formula & space group & system & functional & remark & result \\
\hline
InGaZnO4 & P2/m & vacancy of Zn next to interstitial H, Ga and Zn ordered in rows, charge -1, Cs symmetry, local vibrational mode: the 3rd highest of 3, a bend or wag of H across its bond to O & RPBE at r2SCAN's lattice & - & harmonic wavenumber 732 1/cm \\
one additional H atom incorporated in an amorphous Ti$_{60}$Ni$_{40}$ matrix & - & one cell, ground-state site, nearby Ti at 1.88, 1.90, 1.92 and 1.93 Å & DFT (r2SCAN) & a learned potential made the glass & Bader charge on H -0.83 e; approximate V̄_H per atom 2.2 Å³; change in the cell's magnetic moment on adding H 0.15 μB; largest displacement of any host atom (here Ti) 0.08 Å \\
gas-phase EI fragmentation pathway IF$_2$ + e⁻ → IF + F⁺ + 2e⁻ & - & - & CCSD(T)//ωB97X-D3(BJ) & not checked against measurements & reaction threshold energy from thermochemistry at 0 K 19.36 eV \\
Ti$_2$CN & No. 141 & one H atom captured by the N monovacancy, H neighboring 6 Ti, incl. N vacancy formation, μ_H from H$_2$(g), μ_N from pure N & RPBE on rescaled r2SCAN geometries & not checked against measurements & solution energy without ZPE correction 1.66 eV; heat of solution with the ZPE correction calculated in r2SCAN 1.68 eV \\
unsupported ultrathin film of rutile-phase TiO$_2$ (P42/mnm) consisting of 6 cation planes parallel to (100) & - & clean film held at +2% biaxial lattice strain & r2SCAN+rVV10 & not checked against measurements & specific surface energy (mean of both faces, relative to the equally strained crystal) 1.1 J m⁻²; magnitude of the vacuum potential step across the slab 0.00 eV \\
ZrO2/SiO2 on Si(001) & - & Si atom (bonded to 4 O at 1.60 to 1.63 Å; 2.5 Å into the amorphous SiO2 from the SiO2/ZrO2 interface nearest the channel's upper face) in a stack & r2SCAN ΔSCF on HSE06 geometries & atoms' shifts narrowly missed their lab check; one small model of the interface; the frozen core made Si's shifts 12% too large in test molecules; includes this model's interface dipole & core-level shift (CLS) of Si 2p from its mean binding energy at interior sites of the silicon layer 3.65 eV \\
a-In-Ga-O (cation ratio In:Ga = 3:1) & - & In atom (bonded to 6 O at 2.08 to 2.51 Å), quenched sample no. 4, free of defects & LAK on r2SCAN geometries & such values missed their lab check, which had only other elements; a learned potential made the glass & C_Q(¹¹⁵In) -148 MHz \\
c-[C(CH$_2$CH$_3$)(SiI$_2$)CHCHCHCH] adsorbed on CoSi$_2$(111) with Si termination & - & - & r2SCAN+rVV10//rev-vdW-DF2 & the same calculation in rev-vdW-DF2 missed its lab check; some starts fell apart, so it may be short-lived & formation energy with CH$_4$(g), SiH$_4$(g), HI(g) and H$_2$(g) as reference species 4.69 eV \\
perovskite SrTiO$_3$:La,Al (1 La_Sr + 1 Al_Ti per 4 f.u.) & - & lowest arrangement found, (111) film at +2% biaxial strain, space group P1, pseudocubic axes a ≤ b ≤ c & DFT-PBEsol & not checked against measurements; for one orientation of the dopants & lattice parameter along the a axis 3.888 Å; lattice parameter b 3.895 Å; cell parameter along the c axis 3.905 Å; V$_{cell}$/Z 59.09 Å³; average inter-octahedral bond angle at the shared anions 168.5 °; greatest deviation of any interaxial angle from 90° 1.3 ° \\
gaseous TiO & - & name: titanium monoxide & PBE0-D3(BJ)//ωB97X-D3(BJ) & - & IP_ad 6.96 eV \\
Ru & No. 225 & yttrium replacing ruthenium at the intrinsic stacking fault on the (111) plane & r2SCAN (VASP) & not checked against measurements & E$_{seg}$ at the site nearest the fault plane, negative for binding 0.890 eV; segregation energy at the lowest-energy site near the fault (negative = bound) -0.111 eV \\
zinc blende Ge$_{0.5}$Si$_{0.5}$ & - & point defect Au$_{Si}$, ordered cell, defect charge -1, defect density 1e20 cm⁻³, scattering by free carriers not included & HSE06 (partly with r2SCAN force constants) + T-matrix and Boltzmann transport & the same calculation in r2SCAN missed its lab check on dopants that give free carriers; rough, as its electronic state depends on the k-points; the real, disordered material conducts heat much less well; the force constants are rough & lattice thermal conductivity at room temperature with defect scattering from the mass difference only 43.4 W/mK; lattice thermal conductivity κ$_L$ at room temperature including only the force-constant perturbation of the defect 34.6 W/mK \\
ZnO & - & point defect Mg$_{Zn}$, neutral defects, 1 × 10²⁰ cm⁻³, directionally averaged & r2SCAN + T-matrix and Boltzmann transport & this method missed its lab check & lattice thermal conductivity at room temperature with defect scattering from the mass difference only 44.0 W/mK; lattice thermal conductivity κ$_L$ at room temperature including only the force-constant perturbation of the defect 47.0 W/mK \\
gaseous NbEtCl4 & - & name: tetrachloro(ethyl)niobium & ωB97M-V without VV10//ωB97X-D3(BJ) & not checked against measurements & mean static electronic polarisability 19.3 Å³ \\
the asymmetric 50° grain boundary (-3 0 1)/(-5 -1 8) in C11b WSi2 & - & - & PBEsol + Landauer transport & the same calculation in r2SCAN missed its lab check on pure metals' clean boundaries; a lower structure may exist; sensitive to the cell, as the crystal has few channels & Sharvin-corrected specific resistance 44.7 fΩ m²; average reflection probability R for electrons incident from the ($\bar{3}$ 0 1) grain 86.1 %; average reflection probability R for electrons incident from the ($\bar{5}$ $\bar{1}$ 8) grain 88.1 %; Landauer conductance per unit cross-sectional area 0.01948 ×10¹⁵ S/m² \\
gas-phase dissociative ionization e⁻ + InMe2(OiPr) → InMe2 + OiPr⁺ (rearranged) + 2 e⁻ & - & - & B2GP-PLYP-D3(BJ)//ωB97X-D3(BJ) & not checked against measurements & reaction threshold energy from thermochemistry at 0 K 9.11 eV \\